Q: What does r2SCAN give for cleavage fracture on a (100) plane decorated with O_N substitutional defects in titanium nitride (No. 225) (O sheet, 2.79 per nm² or 1 per 4 primitive cells of the plane, charge-balanced cell, separation between atomic planes 2.12 Å apart, outermost atoms Ti and N on either side)?
A: The traction at a rigid opening displacement of 0.25 Å is 28.7 GPa, the traction at a rigid opening displacement of 0.38 Å is 30.9 GPa, the traction at a rigid opening displacement of 0.45 Å is 30.5 GPa, the traction at a rigid opening displacement of 0.65 Å is 26.2 GPa, the traction at a rigid opening displacement of 0.9 Å is 18.8 GPa and the traction at a rigid opening displacement of 1.4 Å is 7.62 GPa.

Q: What does r2SCAN give for the Zr_Al defect in magnesium aluminate spinel (No. 227)?
A: The QTAIM charge of the Zr atom with the defect in the +1 charge state is 2.66 e, the QTAIM charge of the Zr atom with the defect in the 0 charge state is 2.13 e and the QTAIM charge of the Zr atom with the defect in the -1 charge state is 1.60 e.